compound & system & functional & remark & result \\
\hline
amorphous In-Ga-Zn oxide (In:Ga:Zn = 2:1:3) & Zn atom (bonded to 4 O at 1.94 to 2.04 Å), defect-free, quenched sample 5 & r²SCAN with semicore states & such values missed their lab check; a learned potential made the glass & nuclear quadrupole coupling constant C_Q of ⁶⁷Zn 20.5 MHz \\
amorphous In-Ga-Zn oxide (In:Ga:Zn = 1:3:6) & Zn atom (bonded to 4 O; 3.72 Å from the defect) at an O vacancy holding two H (charge 0; as two H on metals; the missing O was bonded to 3 In and 1 Zn; nearest metals Zn at 2.3 Å, In at 2.3 Å, In at 2.4 Å, In at 2.5 Å and In at 3.0 Å) & HSE06 on r²SCAN geometries & such values missed their lab check; a learned potential made the glass & nuclear quadrupole coupling constant C_Q of ⁶⁷Zn -24.2 MHz \\
amorphous GaZnO_x (Ga/Zn = 1/5) & Zn atom (bonded to 4 O at 1.93 to 2.06 Å), defect-free, quenched sample 5 & r²SCAN with semicore states & such values missed their lab check; a learned potential made the glass & nuclear quadrupole coupling constant C_Q of ⁶⁷Zn 14.2 MHz \\
amorphous InZnO_x (In/Zn = 1/5) & Zn atom (bonded to 3 O; 3.90 Å from the defect) at interstitial H (charge +1; as a hydroxyl; nearest metals Zn at 2.2 Å, Zn at 2.4 Å, Zn at 2.4 Å, Zn at 2.7 Å and In at 2.7 Å) & r²SCAN & such values missed their lab check; a learned potential made the glass; includes a lasting rearrangement of the glass & nuclear quadrupole coupling constant C_Q of ⁶⁷Zn 51.6 MHz; asymmetry ηQ of the quadrupole coupling tensor 0.03 \\
amorphous GaZnO_x (Ga/Zn = 1/1) & Zn atom (bonded to 4 O; 2.43 Å from the defect) at interstitial H (charge +1; as a hydroxyl; nearest metals Zn at 2.4 Å, Ga at 2.4 Å, Zn at 2.4 Å, Ga at 2.6 Å and Zn at 3.0 Å) & LAK on r²SCAN geometries & such values missed their lab check; a learned potential made the glass & nuclear quadrupole coupling constant C_Q of ⁶⁷Zn 32.3 MHz \\
amorphous In-Zn oxide (In:Zn = 1:3) & Zn atom (bonded to 4 O; 3.03 Å from the defect) (the lower in coupling of 2 such) at an O vacancy (charge 0; the missing O was bonded to 4 Zn; nearest metals Zn at 1.2 Å, Zn at 1.5 Å, Zn at 2.6 Å, Zn at 3.0 Å and Zn at 3.0 Å) & r²SCAN & such values missed their lab check; a learned potential made the glass; it may ionize in a larger cell; includes a lasting rearrangement of the glass & nuclear quadrupole coupling constant C_Q of ⁶⁷Zn -18.5 MHz; asymmetry ηQ of the quadrupole coupling tensor 0.23 \\
amorphous GaZnO_x (Ga/Zn = 1/2) & Zn atom (bonded to 4 O; 3.84 Å from the defect) at interstitial H (charge -1; as H on metal; nearest metals Zn at 1.7 Å, Zn at 1.7 Å, Zn at 2.6 Å, Ga at 2.7 Å and Zn at 2.7 Å) & HSE06 on r²SCAN geometries & such values missed their lab check; a learned potential made the glass; usually not the lowest form at this charge & nuclear quadrupole coupling constant C_Q of ⁶⁷Zn 29.7 MHz \\
amorphous In-Zn oxide (In:Zn = 1:2) & Zn atom (bonded to 4 O; 2.36 Å from the defect) at an O vacancy holding one H (charge -1; as H on metal; the missing O was bonded to 2 In and 2 Zn; nearest metals Zn at 1.9 Å, In at 2.1 Å, Zn at 2.4 Å, In at 2.5 Å and Zn at 2.9 Å) & LAK on r²SCAN geometries & such values missed their lab check; a learned potential made the glass; it may ionize in a larger cell; metals trap two of the electrons, and in HSE06 such forms are almost never as stable as charge +1; includes a lasting rearrangement of the glass & nuclear quadrupole coupling constant C_Q of ⁶⁷Zn 40.6 MHz \\